First-principles data

Compound & Symmetry & Case & Method & Remark & Result \\
\hline
Ag$_{2}$BaGa$_{3}$ & P6/mmm & - & LDA & doubtful: it includes the strain energy of another functional's geometry & enthalpy of formation -0.31 eV atom⁻¹ \\
Pd$_{11}$Zr$_{9}$ & I4/m & at p = 8 GPa & r²SCAN & - & average DOS within approximately ±0.4 eV of the Fermi level 0.764 states/eV per atom \\